{"formula": "Cd2HgTe3", "sg": "I-4m2, No. 119", "xc": "PBE", "elastic constant C44 [GPa]": 18.38, "Poisson's ratio (Voigt–Reuss–Hill average)": 0.332, "v_L (polycrystal) [km s⁻¹]": 2.930, "v_t (polycrystal) [km s⁻¹]": 1.468, "Debye characteristic temperature from elastic data [K]": 148.3}